{"formula": "am-InGaZnO₄", "case": "O atom (bonded to 1 In, 1 Ga and 2 Zn; 3.22 Å from the defect) at an O vacancy (charge +2; the missing O was bonded to 2 Ga and 1 Zn; nearest metals Ga at 2.3 Å, Zn at 2.6 Å, Ga at 3.0 Å, Ga at 3.4 Å and Zn at 3.4 Å)", "xc": "DFT (r2SCAN)", "remark": "such values missed their lab check; a learned potential made the glass", "¹⁷O NMR quadrupolar coupling parameter C_Q [MHz]": 3.41, "η (EFG)": 0.23}
{"formula": "amorphous oxide of In and Zn in the atomic ratio 1:1", "case": "O atom (bonded to 3 In and 1 Zn at 1.99 to 2.27 Å), sample 2, generated by quenching, no defect introduced", "xc": "LAK on r²SCAN geometries", "remark": "such values missed their lab check; a learned potential made the glass", "¹⁷O NMR quadrupolar coupling parameter C_Q [MHz]": -0.93}
{"formula": "amorphous oxide of Ga and Zn in the atomic ratio 1:1", "case": "O atom (bonded to 1 Ga and 3 Zn at 1.90 to 2.24 Å), sample 2, generated by quenching, no defect introduced", "xc": "LAK on r²SCAN geometries", "remark": "such values missed their lab check; a learned potential made the glass", "¹⁷O NMR quadrupolar coupling parameter C_Q [MHz]": 3.19}
{"formula": "amorphous oxide of In and Ga in the atomic ratio 3:1", "case": "O atom (bonded to 3 In and 1 Ga; 3.95 Å from the defect) at interstitial H (charge -1; as H on metal; nearest metals In at 1.8 Å, In at 1.9 Å, Ga at 2.8 Å, Ga at 3.2 Å and In at 3.5 Å)", "xc": "LAK on r²SCAN geometries", "remark": "such values missed their lab check; a learned potential made the glass; usually not the lowest form at this charge", "¹⁷O NMR quadrupolar coupling parameter C_Q [MHz]": 2.42}